Computed values

Q: What does GGA-PBEsol give for a 2D form of MoWS4 (molybdenum tungsten sulfide) (strained +6% along both in-plane axes)?
A: The calculated E_g^dir is 1.247 eV.

Task: estimate the r2SCAN meta-GGA result for a 2D form of SnSe (tin selenide) (strained -2% along both in-plane axes) (remark: doubtful: it relaxed to a cell whose proportions differ from the given one's by over 8%).
Answer: calculated E_g^dir 1.678 eV